crystal, space group, functional, remark, highest phonon wavenumber at q = 0 (without LO–TO splitting) [cm^-1]
CaPtGe, "P-62m, hexagonal", DFT (PBEsol), without LO-TO splitting, 255